Task: estimate the PBE+rVV10L result for a (001) slab of reidite (ZrSiO4) (I41/a) (8.0 Å film).
Answer: E_vac − E_VBM 7.4 eV

Task: estimate the PBEsol result for a (100) slab of cotunnite-type BaH2 (6.6 Å film).
Answer: E_vac − E_VBM 4.5 eV